Formula	Space group	Functional	Result	experiment
NbCoSn intermetallic	F-43m, #216	DFT (PBE)	calculated density 8.46 g/cc; ΔE vs. competing phases -166 meV atom⁻¹; E_coh 5.38 eV atom⁻¹	density 8.54 g/cm³ (MgAgAs type, X-ray density)
rhombohedral Cr2S3	R-3	r²SCAN+rVV10	calculated density 3.93 g/cc; ΔE vs. competing phases -55 meV atom⁻¹; E_coh 4.40 eV atom⁻¹	density 3.77 g/cm³ (rhombohedral); Cr2S3 (phase not stated): cohesive energy 4.05 eV per atom (heats of formation)
lithium tantalum sulfide (Li3TaS4)	P-43m, #215	DFT (PBE)	calculated density 2.41 g/cc; ΔE vs. competing phases -26 meV atom⁻¹; E_coh 4.35 eV atom⁻¹	-
Y3Ni3AsP2	P-62m, #189	DFT (PBE)	calculated density 6.34 g/cc; ΔE vs. competing phases 158 meV atom⁻¹; E_coh 5.12 eV atom⁻¹; electronic DOS g(EF) 0.25 per eV per atom	-